First-principles data

With r2SCAN+rVV10, we obtain for a shorted capacitor of wurtzite Al0.67Sc0.33N (0001) on Ti-ended TiN(111) and under W(110) (8 cation planes thick, ordered alloy with zigzag chains of the rarer cation, rock-salt TiN and bcc W strained to fit the film, abrupt single-domain model, at the bottom electrode) (remark: this method missed its lab check; the bottom electrode is strained by up to 5.6%; includes any change in the interface's bonding) an electron barrier with polarization pointing away from the electrode minus that with it pointing toward the electrode of -1.13 eV and an eff. screening length of -0.044 Å.
Calculations on the elementary step CH2CHCHCH2* + O* → CH2CHCHCH* + OH* on Ir(100) with r2SCAN+rVV10//rev-vdW-DF2 (remark: the same calculation in rev-vdW-DF2 missed its lab check) yield an activation energy relative to the separately adsorbed reactants of 0.91 eV.